Computed values

[HSE06] Ca5 P8(0 1 0) slab (C2/m, monoclinic), terminated by Ca over Ca and 2 P, from the bulk band edges: electron affinity = 2.0 eV
[HSE06] Ba2InRuO6 (P-3m1), (10-10) surface, ending in BaO (out of Ba2InRuO) over 2 O, BaInRu (out of Ba2InRuO) and O, from the bulk band edges: electron affinity = 2.1 eV
[HSE06] Ca1 Nb1 O4(1 1 0) slab (P1̄, triclinic), terminated by O over O and CaNb, from the bulk band edges: electron affinity = 2.5 eV
[HSE06] Zn5TeSe4 (I-4m2), (100) surface, ending in Zn5TeSe4 over Zn5TeSe4, from the bulk band edges: electron affinity = 3.8 eV
[HSE06] Al1 Cu1 Se1 Te1(0 1 1) slab (I2₁2₁2₁, orthorhombic), terminated by Cu over Se, from the bulk band edges: electron affinity = 3.8 eV
[HSE06] Cs1 O12 P3 Th2(2 0 1̄) slab (C2/c, monoclinic), terminated by O over O and O, from the bulk band edges: electron affinity = 1.1 eV
[HSE06] Al2 Si1 Te1(1 0 1) slab (I4̄2d, tetragonal), terminated by half a plane of Al over Te, from the bulk band edges: electron affinity = 3.5 eV
[HSE06] Ba2 In1 Te5 Y1(1 0 0) slab (Cmc2₁, orthorhombic), terminated by half a plane of Ba2 In1 Te5 Y1 over Ba2 In1 Te5 Y1, from the bulk band edges: electron affinity = 3.6 eV
[r2SCAN] Ag1 O6 Y3(1 1̄ 0) slab (P1̄, triclinic), terminated by O over O and O, from the bulk band edges: electron affinity = 5.0 eV
[r2SCAN] Bi12 O20 Sn1(1 1 0) slab (I23, cubic), terminated by half a plane of Bi over 3 O, from the bulk band edges: electron affinity = 2.8 eV
[r2SCAN+rVV10] K1 Sb2 Se4(1 0 1̄) slab (P1̄, triclinic), terminated by K over Se, from the bulk band edges: electron affinity = 3.0 eV
[HSE06] CdZnTe2 (Cm), (30-1) surface, ending in ZnTe (out of CdZnTe2) over CdZnTe2, from the bulk band edges: electron affinity = 3.9 eV
[r2SCAN] As1 Be1 Cs1 O4(1 1 0) slab (Pna2₁, orthorhombic), terminated by half a plane of O over 2 Cs, from the bulk band edges: electron affinity = 1.3 eV
[r2SCAN+rVV10] Ba3 I2 S4(0 0 1) slab (C2/c, monoclinic), terminated by half a plane of S over I, S, 3 Ba, S, I and 2 S, from the bulk band edges: electron affinity = 3.5 eV
[r2SCAN] Mg2Nb2O7 (C2/m), (110) surface, ending in O over O and Mg, from the bulk band edges: electron affinity = 4.1 eV
[HSE06] Ba4 Ge1 S8 Si1(0 1 0) slab (Pmc2₁, orthorhombic), terminated by Ba over 2 S, from the bulk band edges: electron affinity = 1.6 eV